DFT results

rev-vdW-DF2//r²SCAN+rVV10 predicts that the ligand transfer F* + B(CH3)3 → CH3* + BF(CH3)2, which hands CH3 to a top Al atom (originally bonded to 3 O and 3 F) on fluorinated α-Al2O3(0001), with 15.3 F per nm² (1.37 nm² cell) (remark: r2SCAN+rVV10 missed its lab check on barriers; a surface atom is also pulled from its site; the product has a lower form) has an overall energy barrier, desorption included (largest energy rise from any state to any later state) of 2.59 eV.
r²SCAN+rVV10 on rescaled rev-vdW-DF2 geometries predicts that inward diffusion of Si at the stepped Mo(321) surface (1.8 Si atoms/nm², from its most stable site on the surface to that 2.15 to 4.3 Å deep) (remark: not checked against measurements; a whole plane shifted sideways, so it may depend on the slab's size; a lower route may have been missed; the saddle leads to a state with a displaced host atom) has an overall activation barrier Ea (not ZPE-corrected) of 7.20 eV.
HSE06-D3(BJ)//r²SCAN+rVV10 predicts that the ligand transfer F* + AlCl(CH3)2 → Cl* + AlF(CH3)2, which hands Cl to a top Zn atom (originally bonded to 5 F; already with 1 Cl in place of as many F) on (110) ZnF2 (1.65 nm² surface cell) (remark: r2SCAN+rVV10 missed its lab check on barriers; a higher saddle may lie on the way; a lower path may exist; other bonds change too; the product has a lower form) has an overall energy barrier, desorption included (largest energy rise from any state to any later state) of 2.40 eV.
r²SCAN+rVV10 predicts that the reaction O-H* + O-HfBr3* → (O)2HfBr2* + HBr (later ligand exchange; following O-H* + HfBr4 → O-HfBr3* + HBr; the grafted Hf is bonded to two O and one OH of the surface) on hydroxylated monoclinic HfO2(-111) with 2.3 terminal and 2.3 bridging OH/nm² (1.31 nm² surface cell) (remark: this method missed its lab check on barriers; a lower path may exist; other bonds change too; the path ends above the lowest product, and the step's own rise may be far lower; the saddle may be that of another motion) has an overall activation energy, largest rise from any state to a later one, with desorption included of 2.54 eV.
ωB97M-V//r²SCAN+rVV10 predicts that the ligand transfer F* + HCOOH → HCOO* + HF, which hands HCOO to a top Al atom (originally bonded to 4 F and 2 O) on non-crystalline AlOF (1.39 nm² surface cell) (remark: r2SCAN+rVV10 missed its lab check on barriers; a higher saddle may lie on the way; one site of one small amorphous model; other bonds change too; the barrier may be largely the molecule's release from another site; the product has a lower form; the starting site has a lower form) has an overall energy barrier, desorption included (largest energy rise from any state to any later state) of 3.27 eV.
r²SCAN+rVV10 on rescaled rev-vdW-DF2 geometries gives N out-diffusion at the Al/Ru-terminated RuAl(110) surface (adsorbate density 5.3 N nm⁻² (4/cell), subsurface-to-surface path of the weakest-bound atom between its lowest-energy sites, initial depth up to 2.15 Å, remaining adsorbates on the surface) (remark: not checked against measurements; the slab may have a lower magnetic state) an overall activation barrier Ea (not ZPE-corrected) of 0.55 eV.
rev-vdW-DF2 gives inward diffusion of B at the Si-terminated MnP-type RhSi(011) surface (axes b < a < c, 1.3 B atoms/nm², from its most stable site on the surface to that up to 2.15 Å deep) (remark: not checked against measurements) an overall activation barrier Ea (not ZPE-corrected) of 0.67 eV, a ΔE_ZPE (transition state minus initial state) of 0 eV and a frequency factor at 300 °C of 4.3e+12 s⁻¹.
rev-vdW-DF2//r²SCAN+rVV10 predicts that the etch step (*Ge)2(*GeH)Ge• + Br2(g) → (*Ge)2(*GeH)GeBr + Br(g) (the dangling bond taking Br from Br2) on Ge(100)-(2×1), with one H on each dimer atom (1.28 nm² cell) (remark: r2SCAN+rVV10 missed its lab check on barriers; no saddle was found; other bonds change too; semilocal DFT tends to lower or remove radicals' barriers) has an overall activation energy (maximum energy rise from any state to any later state, desorption included) of 1.33 eV.
r²SCAN+rVV10 gives the ligand transfer F* + SiCl(CH3)3 → Cl* + SiF(CH3)3, which hands Cl to a top Li atom (originally bonded to 5 F) on (100) LiF (1.18 nm² surface cell) (remark: this method missed its lab check on barriers; the product has a lower form) an overall energy barrier, desorption included (largest energy rise from any state to any later state) of 1.95 eV.
RPBE on rescaled rev-vdW-DF2 geometries predicts that hydrogen outdiffusion at the tungsten (100) surface (areal density 1.2 H atoms/nm², from the strongest binding site no more than 2.15 Å below the surface to the strongest one on it) (remark: the same calculation in rev-vdW-DF2 missed its lab check) has an overall activation barrier Ea (not ZPE-corrected) of 0.00 eV.
r²SCAN+rVV10 on rescaled rev-vdW-DF2 geometries gives inward migration of oxygen at the Si/Ti-terminated (0001) surface of Ti5Si3 (weakest-bound of 2 O adatoms per supercell (4.2 atoms/nm²), from its preferred subsurface site in the top 2.15 Å to its preferred site 2.15 to 4.3 Å below the surface, others still adsorbed) (remark: not checked against measurements; the slab may have a lower magnetic state) an overall activation barrier Ea (not ZPE-corrected) of 2.29 eV.
ωB97M-V//r²SCAN+rVV10 gives the reaction O-Sb(OEt)2* + Se(SiMe3)2 → O-Sb(OEt)(Se(SiMe3))* + SiMe3(OEt) (ligand swap with a co-reactant; following O-H* + Sb(OEt)3 → O-Sb(OEt)2* + EtOH; the grafted Sb is bonded to one O of the surface) on alpha-cristobalite SiO2 (101) surface, single silanol coverage 4.9 /nm² (1.63 nm² surface cell) (remark: not checked against measurements; includes a rearrangement after desorption) an overall activation energy, largest rise from any state to a later one, with desorption included of 1.02 eV.
ωB97M-V//r²SCAN+rVV10 gives the ligand transfer F* + SiCl4 → Cl* + SiFCl3, which hands Cl to a top Al atom (originally bonded to 5 F; already with 1 Cl in place of as many F) on α-AlF3(01-12) at its fivefold site (1.92 nm² cell) (remark: r2SCAN+rVV10 missed its lab check on barriers; a more strongly bound state lies off this path; other bonds change too; the barrier may be largely the molecule's release from another site; the ligand ends on another atom) an overall energy barrier, desorption included (largest energy rise from any state to any later state) of 0.47 eV.
RPBE on rescaled rev-vdW-DF2 geometries gives inward migration of O at the NbSi2(10-12) surface with Si termination (most weakly bound O adatom at a coverage of 9.8 atoms/nm² (10 per cell), the rest remaining adsorbed, from its most stable surface site to its most stable subsurface site within 2.15 Å of the surface) (remark: not checked against measurements; the layer reconstructs the surface, and other reconstructions may be lower; metastable, as a structure with one of the layer's atoms under the surface lies lower; the saddle leads to a state with another adatom moved) an overall activation barrier Ea (not ZPE-corrected) of 2.18 eV.
BEEF-vdW on rescaled rev-vdW-DF2 geometries gives inward migration of hydrogen at the Co/Si-terminated (110) surface of CoSi2 (weakest-bound of 8 H adatoms per supercell (9.9 atoms/nm²), from its preferred subsurface site in the top 2.15 Å to its preferred site 2.15 to 4.3 Å below the surface, others still adsorbed) (remark: not checked against measurements) an overall activation barrier Ea (not ZPE-corrected) of 0.26 eV.
RPBE//r²SCAN+rVV10 predicts that the reaction O-H* + Sn(iPr)(NMe2)3 → O-Sn(iPr)(NMe2)2* + HNMe2 (first ligand exchange) on hydroxylated wurtzite ZnO(0001), with 5.6 bridging OH per nm² (1.08 nm² cell) (remark: r2SCAN+rVV10 missed its lab check on barriers; the path ends above the lowest product, and the step's own rise may be far lower; the polar slab has an unscreened field) has an overall activation energy, largest rise from any state to a later one, with desorption included of 0.65 eV.
r²SCAN+rVV10 predicts that the ligand transfer F* + HCOOH → HCOO* + HF, which hands HCOO to a top Zr atom (originally bonded to 6 F) on (-111)-oriented β-ZrF4 surface (1.80 nm² surface cell) (remark: this method missed its lab check on barriers; the barrier may be largely the molecule's release from another site; the product has a lower form; the saddle may be that of another motion) has an overall energy barrier, desorption included (largest energy rise from any state to any later state) of 1.92 eV.
r²SCAN+rVV10 on rescaled rev-vdW-DF2 geometries gives nitrogen ingress at the (110) face of niobium (N areal density 1.6 nm⁻², from the energetically preferred site in the top 2.15 Å to that 2.15–4.3 Å below the surface) (remark: the same calculation in rev-vdW-DF2 missed its lab check) an overall activation barrier Ea (not ZPE-corrected) of 1.62 eV.
rev-vdW-DF2//r²SCAN+rVV10 gives the etch step *Al + *OH + HBr(g) → *Al-Br + H2O(g) (HBr turning OH into H2O) on AlN(0001) surface with three quarters of its outermost Al atoms capped by OH and the remainder by H2O (1.00 nm² surface cell) (remark: not checked against measurements; a higher saddle may lie on the way; includes a rearrangement after desorption; other bonds change too; the polar slab has an unscreened field; the saddle covers only a later part of the step; the saddle may be that of another motion; the surface is metastable, as it has a lower form) an overall activation energy (maximum energy rise from any state to any later state, desorption included) of 0.52 eV.
BEEF-vdW on rescaled rev-vdW-DF2 geometries gives inward diffusion of Cl on Ni-terminated δ-Ni2Si (100) (axes b < a < c, 1.9 Cl atoms/nm², from its most stable site on the surface to that 2.15 to 4.3 Å deep) (remark: not checked against measurements; a whole plane shifted sideways, so it may depend on the slab's size; the saddle leads to a state with a displaced host atom) an overall activation barrier Ea (not ZPE-corrected) of 7.52 eV.
RPBE//r²SCAN+rVV10 predicts that the etch step (*C)2(*CH)CH + O(g) → (*C)2(*CH)C• + OH(g) (O• taking H) on H-terminated diamond(100)-(2×1) with one H per dimer atom (1.01 nm² surface cell) (remark: r2SCAN+rVV10 missed its lab check on barriers; a spin crossing wasn't calculated; no saddle was found; other bonds change too; semilocal DFT tends to lower or remove radicals' barriers) has an overall energy barrier, desorption included (largest energy rise from any state to any later state) of 0.88 eV.
ωB97M-V//r²SCAN+rVV10 gives the ligand transfer F* + HCl → Cl* + HF, which hands Cl to a top Sc atom (originally bonded to 6 F) on ScF3(100) at its sixfold site (1.62 nm² cell) (remark: r2SCAN+rVV10 missed its lab check on barriers; a barrierless path may exist; a higher saddle may lie on the way; a lower path may exist; a more strongly bound state lies off this path) an overall energy barrier, desorption included (largest energy rise from any state to any later state) of 1.21 eV.
RPBE//r²SCAN+rVV10 gives the etch step *Zr + *OH + HF(g) + NH3(g) → *Zr-F + H2O(g) + NH3(g) (HF turning OH into H2O, with NH3 as the proton's relay) on hydroxylated (001) surface of monoclinic ZrO2, with bridging OH at 7.5 nm⁻² (1.07 nm² surface cell) (remark: not checked against measurements; a better way to the gas may need less; a higher saddle may lie on the way; a lower path may exist; the saddle covers only a later part of the step) an overall activation energy (maximum energy rise from any state to any later state, desorption included) of 0.82 eV.
BEEF-vdW on rescaled rev-vdW-DF2 geometries gives outward hopping of F at the Al termination of NiAl(100) (areal density 1.5 F atoms/nm², from the strongest binding site no more than 2.15 Å below the surface to the strongest one on it) (remark: not checked against measurements) an overall activation barrier Ea (not ZPE-corrected) of 0.54 eV.